Calculated properties

[CCSD(T)//ωB97X-D3(BJ)] gaseous Ru(O)H2, name: dihydridooxoruthenium (remark: not checked against measurements): adiabatic ionization potential with rearrangement of the cation = 8.12 eV, VEA = 1.26 eV, electron affinity E(optimized neutral) − E(optimized anion) = 1.72 eV, vertical photodetachment energy of the anion = 2.10 eV
[ωB97M-V//PBE0-D3(BJ)] gas-phase reaction GaMe2(GeH3) → GaMe2 + GeH3 (remark: not checked against measurements): reaction enthalpy for bond cleavage at 298 K = 275.1 kJ/mol, Gibbs free energy of reaction at 298 K and 1 bar = 236 kJ/mol, Gibbs free energy of reaction at 500 K and 1 bar = 208 kJ/mol, Gibbs free energy of reaction at 700 K and 1 bar = 180 kJ/mol
[r2SCAN+rVV10] Cl-passivated Si(001)-(2×1), reaction GeCl2(g) + Cl* → GeCl3* (insertion in a surface bond) at a surface Ge atom next to Ge, 2.36 nm² slab cell: Ge-Ge bond length of the newly formed bond in the product = 2.44 Å, length of the newly formed Ge-Cl bond in the product = 2.16 Å
[r²SCAN] AlN, O dopant on a N site complexed with a Zr dopant on an Al site (O(N)–Zr(Al)), charge 0, Cs symmetry, atom: the defect's O, with 3 Al and 1 Zr as neighbours (remark: the ground state's spin is unsure): Einstein frequency along the stiffest axis (all other atoms fixed) = 618 cm^-1, second-highest vibrational wavenumber from the single-atom partial Hessian (all other atoms frozen) = 530 cm^-1, Einstein wavenumber along the softest principal axis (all other atoms fixed) = 358 cm^-1